Calculated properties

## reaction Si2* → 2 Si* on Si-terminated NbSi2(10-12)
rev-vdW-DF2 results
remark: not checked against measurements
reaction energy with each species adsorbed separately: 0.41 eV